Task: estimate the r2SCAN result for Mo₂NbS₈V (P2/m).
Answer: S-site bond length averaged over the 3 nearest neighbours 2.396 angstrom

Q: What does r2SCAN+rVV10 give for ReS₁₀Ta₄ (Cm)?
A: The S-site bond length averaged over the 3 nearest neighbours is 2.448 angstrom.

Q: What does r2SCAN+rVV10 give for ClCoS (C2/m)?
A: The S-site bond length averaged over the 3 nearest neighbours is 2.186 angstrom.